Calculated properties

ordered Pb3SnTe1.5S2.5 in Cm, no. 8 | DFT (PBEsol) | ΔHf -0.41 eV/atom
Ti2WCo3AlGe2 in Pm, no. 6 | PET-OMat-S (machine-learned potential) | ΔHf -0.32 eV/atom
ordered In0.25Ga0.75P0.75Sb0.25 in Pm, no. 6 | DFT (r2SCAN) | ΔHf -0.33 eV/atom
TaIr2Ga in I4/mmm, no. 139 | rMS-RPBEl | ΔHf -0.59 eV/atom